With r²SCAN, we obtain for Sc6AsP2Se3 (space group C2/m) an optical absorption per unit volume of a small spherical particle in water between 400 and 700 nm of 12 μm²/μm³ and an optical absorption per unit volume of a small spherical particle in water between 700 and 1350 nm of 15 μm²/μm³.
With r²SCAN, we obtain for MgRh2PtB (space group P4/mmm) an optical absorption per unit volume of a small spherical particle in water between 400 and 700 nm of 14 μm²/μm³ and an optical absorption per unit volume of a small spherical particle in water between 700 and 1350 nm of 3.5 μm²/μm³.